Simulation summary

Crystal	System	Functional	Remark	Initial-state O 1s binding-energy shift (relative to its element's mean in the defect-free film) [eV]	Initial-state O 1s binding-energy shift (relative to the same atom without the defect) [eV]
low-density amorphous InGaZnO4 (5.24 g/cm³)	O atom (bonded to 1 Ga and 2 Zn; 3.39 Å from the defect) at an O vacancy holding one H (charge +1; as H on metal; the missing O was bonded to 2 Ga and 1 Zn; nearest metals Ga at 1.8 Å, Ga at 1.9 Å, Zn at 2.6 Å, Zn at 3.0 Å and Zn at 3.2 Å)	r²SCAN	not checked against measurements; a learned potential made the glass; without the cell's charged background, about 0.2 eV higher per unit of positive charge; with the core hole its sign may differ	-0.59	-0.03